Simulation summary

1. monoclinic Ag2CoGeO4 (Pc): r²SCAN+U rigidity modulus 12 GPa, elastic modulus 36 GPa
2. monoclinic Na4Mo3Te5 (P21/c): r2SCAN mean atomic volume 27.0 Å3/atom